At the r2SCAN meta-GGA level, a near-interface oxygen vacancy in the a-Al2O3/ZnO(11-20) stack (5.3 Å from interface 1 in a-Al2O3, coordinated by 3 Al) (remark: one site in one model; shallow levels aren't counted; includes a wider rearrangement of the stack; a lower structure may be missing) shows a thermodynamically stable charge state for all Fermi levels in the ZnO gap of 2 e.